DFT results

crystal, symmetry, system, method, hole effective mass m_h* harmonically averaged over directions [m_e]
Cu1 Ga1 S1 Se1, "I212121, No. 24", "(3,3) superlattice", DFT-PBE, 0.182